Simulation summary

interstitial Cl in amorphous In-Ga-Zn oxide (In:Ga:Zn = 1:3:6), at a site where it rests at charge -1 as a chloride ion, with Cl bonded to Zn at 2.41 Å, Zn at 2.41 Å, Zn at 2.48 Å, Fermi level at the conduction band minimum, against ½Cl2 | HSE (remark: a learned potential made the glass; not checked against measurements; one site in one model; includes a lasting rearrangement of the glass) | E_form, charge state -1 -1.28 eV
β-Si3N4(0001) slab terminated by 6.0 NH2 and 6.0 NH per square nanometer of surface, surface N atom (bonded to 2 H and Si, and to Si of the adsorbate; donating an H bond to N; level with the adsorbate-free surface's top heavy atom) beside intact adsorbed SiH2, coverage 0.67 per nm² | r2SCAN on r2SCAN+rVV10 geometries | N Bader charge (ground state) -1.73 e | net Bader charge of the core-ionized nitrogen atom, core-hole charge included -1.52 e
AlH3Cl/Al3Sc(111) with mixed Al/Sc termination | rev-vdW-DF2 (remark: some starts fell apart, so it may be short-lived) | sum of net atomic Bader charges over the adsorbate -0.94 e | Δφ on adsorption at 1.16 nm² per adsorbate 0.47 eV | ω_max of the adsorbate (harmonic) 1904 cm^-1
dissociation of adsorbed CH into C* and H* on Mo(111) | optB88-vdW//rev-vdW-DF2 (remark: the same calculation in rev-vdW-DF2 missed its lab check) | activation barrier relative to the adsorbed reactant 0.84 eV
oxygen vacancy near the SiO2/Si(111) interface, 1.0 Å into the amorphous SiO2 from interface 2, at a site bonded to 2 Si | HISS (remark: one site in one model; not converged with the cell's size; the same calculation in HSE06 missed its lab check) | spacing of the (q/q−1) and (q+1/q) charge transition levels, U_eff = ε(q/q−1) − ε(q+1/q), at q = +1 -1.94 eV
wurtzite AlN with Ca on 25% of the cation sites and Hf on 25% of the cation sites, stress-free, one quasi-random Al24Ca12Hf12N48 cell, single domain | HSE (remark: not checked against measurements) | piezoelectric coefficient e33 2.57 C/m² | piezoelectric coefficient e31 -0.59 C/m² | piezoelectric coefficient e15 -0.26 C/m² | clamped-film piezoelectric coefficient e31,f -2.47 C/m²
gas-phase dissociative electron attachment e⁻ + Sn(tBu)(NMe2) → Sn(NMe2)⁻ + tBu | r2SCAN-D4//ωB97X-D3(BJ) (remark: not checked against measurements) | 0 K thermochemical threshold energy 0.87 eV
CaF2 [Fm-3m], interstitial H, in its lowest form at each charge | HSE (remark: not checked against measurements) | change in defect formation energy at -1.5% volumetric strain under hydrostatic deformation, charge state -1, Fermi level at the VBM 68 meV | change in defect formation energy at +1.5% volumetric strain under hydrostatic deformation, charge state -1, Fermi level at the VBM -67 meV | E_f(ε) − E_f(0) for charge state q = -1 with E_F at the VBM, biaxial strain ε = -2% in the (001) plane, most favorable orientation 56 meV | E_f(ε) − E_f(0) for charge state q = -1 with E_F at the VBM, biaxial strain ε = +2% in the (001) plane, most favorable orientation -260 meV | change in defect formation energy at -1% strain under uniaxial stress along [110] for charge state -1, most favorable orientation, Fermi level at the VBM 10 meV | change in defect formation energy at +1% strain under uniaxial stress along [110] for charge state -1, most favorable orientation, Fermi level at the VBM -31 meV
intermediate in the aqueous oxidation of the Ge-Ge bond of Ge(OH)3-GeH3 (a cluster model of germanium) by H2O2, 3 further explicit waters, etchant at 1 mol/L, multistep oxidation; at this point: adduct | B3LYP-D4/C-PCM | Ge-Ge bond distance (bond to the leaving group) 2.446 Å
bare monoclinic HfO2(-111), surface Hf atom (bonded to 6 O, and to S of the adsorbate; 1.1 Å below the adsorbate-free surface's top heavy atom) beside intact adsorbed EtSH, coverage 0.76 per nm² | HSE06 ΔSCF on r2SCAN+rVV10 geometries (remark: its lab check passed, but had no case like this; its calibration, in a metal, may not carry over; at best metastable, as a reacted form is lower; less sure for a transition metal in a compound) | Hf 4f7/2 core-level binding energy (CLBE, from the surface's pre-adsorption vacuum level, aligned to one measured peak) 21.72 eV
bare (111)-oriented iridium surface, surface Ir atom (bonded to 9 Ir, and to C of the adsorbate; 0.2 Å above the adsorbate-free surface's top heavy atom) beside intact adsorbed MgCp2, coverage 0.98 per nm² | r2SCAN on r2SCAN+rVV10 geometries (remark: partly dissociated, with a bond stretched by over 18%) | Ir Bader charge (ground state) 0.01 e | net Bader charge of the core-ionized iridium atom, core-hole charge included -0.14 e
reaction AlCl2(NC4H8)(g) + e⁻ → AlCl(NC4H8)(g) + Cl⁻(g), ligand: pyrrolidino | r2SCAN-D4//ωB97X-D3(BJ) (remark: not checked against measurements) | 0 K thermochemical threshold energy 1.44 eV
columnar-ordered B-substituted wurtzite AlN (B on 25% of cation sites, filled columns parallel to the c axis), stress-free, Al36B12N48 cell | GGA-PBEsol | open-circuit longitudinal sound velocity along the c axis 10.80 km s⁻¹
amorphous InGaZnO4 of low density (4.75 g/cm³), O atom (bonded to 2 In and 1 Ga at 1.82 to 2.18 Å), defect-free, quenched sample 7 | HSE06 on r2SCAN geometries (remark: such values missed their lab check; a learned potential made the glass) | ¹⁷O QCC (C_Q) 4.64 MHz
(0001) face of ruthenium with 25% of its hcp hollows filled by oxygen in a 2×2 superstructure, surface O atom (bonded to 3 Ru, and to Si of the adsorbate; 0.4 Å above the adsorbate-free surface's top heavy atom) beside the adsorbed product of the step SiMe3(NMe2) → SiMe3* + NMe2*, coverage 0.99 per nm² | r2SCAN ΔSCF on r2SCAN+rVV10 geometries (remark: its lab check passed, but had no case like this; the product may have lower forms) | Fermi-referenced O 1s XPS binding energy calibrated to a single measured peak 530.75 eV
gas-phase formation of SiHCl2N(CH3)2 and H2 from SiH2Cl2 and HN(CH3)2 by protonolysis | transition-state theory with Eckart tunneling on r2SCAN-D4//ωB97X-D3(BJ) (remark: the same calculation in ωB97M-V missed its lab check on rates) | base-10 logarithm of the limiting high-pressure rate constant k_∞ in cm³ molecule⁻¹ s⁻¹ at 100 °C -28.0 | base-10 logarithm of the limiting high-pressure rate constant k_∞ in cm³ molecule⁻¹ s⁻¹ at 200 °C -25.3 | base-10 logarithm of the limiting high-pressure rate constant k_∞ in cm³ molecule⁻¹ s⁻¹ at 300 °C -23.5 | base-10 logarithm of the limiting high-pressure rate constant k_∞ in cm³ molecule⁻¹ s⁻¹ at 400 °C -22.1
interstitial oxygen in amorphous indium gallium zinc oxide (In:Ga:Zn = 3:1:1), at a site where it rests at charge 0 as a peroxide ion, with O bonded to Ga at 1.89 Å, In at 2.23 Å, and O bonded to Zn at 2.03 Å, In at 2.24 Å | DD-PBE0 (remark: a learned potential made the glass; not checked against measurements, and a related check on crystals missed; a single hole may be bound too weakly; one site in one model) | effective two-electron correlation energy (U_eff) -1.29 eV
dissociation of aqueous [In(HSO4)(H2O)5]²⁺ into [In(SO4)(H2O)5]⁺ and H⁺, ligand, in any protonation state: sulfate | PBE0-D3(BJ)/SMD//B3LYP-D4 with no outer waters and a literature proton hydration energy (remark: the same calculation in ωB97M-V/SMD missed its lab check; the method's mean absolute error on like measurements is 4.1 log units) | ionisation constant pKa at 25 °C -6.9
single NH3 molecule on a suspended graphene membrane with a nanopore left by one missing six-membered ring and 6 oxygen atoms replacing the rim carbons | transition-state theory on r2SCAN+rVV10 (remark: not checked against measurements; rough, by a factor of ten or more; no tunnelling) | log10 of the permeation rate per pore in s⁻¹ from the gas at 1 bar and 25 °C 0.1 | per-pore permeation prefactor as log₁₀(A/s⁻¹), from the free gas at 25 °C and 1 bar 3.8 | log10 of the permeation rate per pore in s⁻¹ from the gas at 1 bar and 400 °C 3.2 | per-pore permeation prefactor as log₁₀(A/s⁻¹), from the free gas at 400 °C and 1 bar 4.8
gas-phase reaction Pt(MeCp)(CH3)3 → Pt(CH3)3 + MeCp | CCSD(T)//PBE0-D3(BJ) (remark: not checked against measurements) | ΔH_298K of reaction 321.6 kJ/mol
CH3CH* → CH3* + CH* on the Al-terminated γ-TiAl (110) surface | RPBE//rev-vdW-DF2 | activation barrier relative to the adsorbed reactant 1.39 eV
the reaction Ti(NH3)I4* → Ti(NH2)(HI)I3* on N/Ti-terminated TiN(100) | rev-vdW-DF2 (remark: this method missed its lab check; further bonds break past the saddle; the top lies below the separated reactants or products) | activation barrier relative to the adsorbed reactant 1.35 eV
pseudomorphic Cu on TiN(111), θ_O = 1 ML on the sites of the next N plane | RPBE (remark: the same calculation in r2SCAN+rVV10 missed its lab check on wetting; an idealized termination) | energy per atom to add ML 1, referenced to strain-free bulk metal (negative if wetting) 1.21 eV | film growth energy per atom for monolayer 2, referenced to the relaxed bulk metal -0.03 eV | film growth energy per atom for monolayer 3, referenced to the relaxed bulk metal 0.22 eV | change in surface free energy from the first ML at 0 K, with the metal chemical potential set to the bulk metal 2.51 J/m² | per-atom atomization energy of the first adsorbed monolayer, to free atoms and the bare substrate 1.83 eV
amorphous Al2O3 with 7.2 OH per nm², reaction O-H* + MoO2Cl2 → O-MoO2Cl* + HCl at a full inhibitor layer of methanethiol (bound by MeSH + OH* → CH3S* + H2O; 4.5 per nm²), 1.11 nm² cell | optB88-vdW//r2SCAN+rVV10 (remark: not checked against measurements; one patch of a glass that a learned potential made; the slab has a lower form) | ΔE_TS (vs. separated reactants) 0.27 eV | energy barrier with respect to the adsorbed state 1.43 eV | E(adsorbed products) − E(separated reactants) -0.47 eV | overall reaction energy, separated reactants to separated products -0.12 eV
gas-phase dissociative electron attachment e⁻ + GaCl3(OMe2) → GaCl2(OMe2) + Cl⁻ | ωB97M-V//ωB97X-D3(BJ) (remark: not checked against measurements) | 0 K thermochemical threshold energy 0.85 eV
MgCl2(10-14) facet, reaction Mg(NMe3)2* + 2 Cl* → Mg vacancy + MgCl2(NMe3)2(g) at a top Mg atom (originally bonded to 5 Cl), 1.56 nm² cell | ωB97M-V//r2SCAN+rVV10 (remark: not checked against measurements; a state may be metastable) | E_des of the etch product 2.22 eV
one Ni atom on a free-standing octahedral (1T) SnS2 monolayer missing one S atom from its upper face, where it lands from above, in a periodic sheet of 47 atoms | HSE06+rVV10 on r2SCAN+rVV10 geometries | E_HOMO − E_vac (atom side) -6.43 eV | E_LUMO − E_vac (atom side) -4.92 eV
isolated Ag adatom on Al(111), unreacted with the surface | r2SCAN+rVV10 (remark: this method missed its lab check) | E_bind vs. free atom (> 0 if bound) 2.39 eV
gas-phase dissociative electron attachment e⁻ + GeH2(NMe2) → GeH(NMe2) + H⁻ | ωB97M-V//ωB97X-D3(BJ) (remark: not checked against measurements) | 0 K thermochemical threshold energy 0.87 eV
loss of one O atom from adsorbed WO2I to the W(110) surface, leaving WOI* and O* | r2SCAN+rVV10//rev-vdW-DF2 (remark: this method puts whole depositions too far uphill) | surface reaction energy ΔE, each adsorbate in its own cell -1.13 eV
freestanding ZrO2 membrane with (011) faces and 8 cation layers, derived from the polar oIII polymorph (Pca2_1), polar axis c, with 1 H2O taken up on each face and 1 × (H⁺ taken off on the positive face and H⁺ added on the negative face) per 38 Å² cell | r2SCAN+rVV10 (remark: not checked against measurements) | interplanar spacing of cation planes 7 and 8, indexed from the surface the polarization points toward 1.659 Å
α-quartz SiO2(10-10) with 7.6 vicinal silanols per nm², etch step (*O)3Si(OH) + HF(g) → (*O)3SiF + H2O(g) (HF replacing OH, with a neighbouring group of the surface as the proton's relay), 1.31 nm² cell | HSE06-D3(BJ)//r2SCAN+rVV10 with a ωB97M-V cluster correction (remark: not checked against measurements) | binding energy of the reactant to the surface (negative if bound) -0.63 eV | overall reaction energy (isolated reactants to isolated products) -0.02 eV | E(adsorbed products) − E(separated reactants) -0.37 eV | desorption energy E_des of the volatile product 0.35 eV